First-principles data

Within PET-OMAD-S (machine-learned potential), TlAg2 (Cmcm) is found to have an average volume per atom of 19.5 Å³/atom. Within N12, Nb4ZrC4 (I4/m) is found to have an average volume per atom of 12.3 Å³/atom.